r2SCAN predicts that Ta5W3 (P4/mmm, #123) has a B0 of 239 GPa.

r2SCAN predicts that C15 ScIr2 (Fd-3m) has a B0 of 236 GPa.

r2SCAN gives Hg16Cd15TcO16Se16 (P1, #1) a B0 of 53 GPa.

r2SCAN+rVV10 gives Ti2SnO6 (P-31m, #162) a B0 of 227 GPa.

r2SCAN+U predicts that NiS2O6F2 (P-3, #147) has a B0 of 15 GPa.

r2SCAN+rVV10 gives BiMg2FeO6 (R3) a B0 of 155 GPa.

r2SCAN+rVV10 predicts that ZnAlAsSe (R3m) has a B0 of 72 GPa.

r2SCAN+rVV10 gives Sr2Au17 (R-3m) a B0 of 128 GPa.